formula, space group, system, functional, remark, isotropic ¹³⁷Ba hyperfine coupling a [MHz], axial ¹³⁷Ba hyperfine coupling b (A∥ = a + 2b) [MHz]
monoclinic HfO2, #14, "(Ba_{Hf} + v_{O}) complex, charge +1, spin 1/2, on the O site with 3 Hf at a mean 2.08 Å, about C1 symmetry, nucleus: Ba with 8 O at 2.40 to 3.35 Å, part of the defect, 2.42 Å from the atom with the most spin", PBEsol on HSE06 geometries, this charge is never the stable one; the isotropic part lacks core polarization, 69.0, 44.6